Task: estimate the DFT (r2SCAN) result for an O atom (bonded to 3 In; 2.73 Å from the defect) at interstitial H (charge +1; as a hydroxyl; nearest metals Ga at 2.3 Å, Ga at 2.3 Å, Zn at 2.7 Å, In at 2.8 Å and Zn at 3.0 Å) in amorphous 2:1:2 indium-gallium-zinc oxide (remark: not checked against measurements; a learned potential made the glass; without the cell's charged background, about 0.2 eV higher per unit of positive charge; with the core hole its sign may differ).
Answer: initial-state O 1s binding energy relative to the average for oxygen in the defect-free film -0.14 eV and initial-state contribution to the O 1s binding energy shift, referenced to the same atom with no defect present 0.01 eV

Task: estimate the DFT (r2SCAN) result for an O atom (bonded to 2 In and 1 Ga; 2.64 Å from the defect) at an O vacancy (charge 0; the missing O was bonded to 2 In, 1 Ga and 1 Zn; nearest metals Ga at 1.6 Å, In at 1.9 Å, Zn at 2.0 Å, In at 2.3 Å and In at 3.6 Å) in non-crystalline InGaZnO$_{4}$ formed by cooling at 270 kelvin per picosecond (remark: not checked against measurements; a learned potential made the glass; with the core hole its sign may differ).
Answer: initial-state O 1s binding energy relative to the average for oxygen in the defect-free film 0.22 eV and initial-state contribution to the O 1s binding energy shift, referenced to the same atom with no defect present 0.18 eV

Q: What does DFT (r2SCAN) give for an O atom (bonded to 1 In and 2 Zn; 3.56 Å from the defect) at an O vacancy (charge 0; the missing O was bonded to 2 In and 1 Ga; nearest metals Ga at 1.5 Å, In at 1.8 Å, Zn at 3.2 Å, In at 3.3 Å and Zn at 3.4 Å) in amorphous 5:1:6 indium-gallium-zinc oxide (remark: not checked against measurements; a learned potential made the glass; includes a lasting rearrangement of the glass; with the core hole its sign may differ)?
A: The initial-state O 1s binding energy relative to the average for oxygen in the defect-free film is -0.61 eV and the initial-state contribution to the O 1s binding energy shift, referenced to the same atom with no defect present is -0.48 eV.

Task: estimate the DFT (r2SCAN) result for an O atom (bonded to 3 In; 3.65 Å from the defect) at an O vacancy (charge +2; the missing O was bonded to 1 In, 1 Ga and 1 Zn; nearest metals Zn at 2.1 Å, Ga at 2.4 Å, In at 2.5 Å, In at 3.0 Å and Zn at 3.0 Å) in amorphous In-Ga-Zn oxide (In:Ga:Zn = 4:2:3) (remark: not checked against measurements; a learned potential made the glass; without the cell's charged background, about 0.2 eV higher per unit of positive charge; with the core hole its sign may differ).
Answer: initial-state O 1s binding energy relative to the average for oxygen in the defect-free film -0.45 eV and initial-state contribution to the O 1s binding energy shift, referenced to the same atom with no defect present 0.04 eV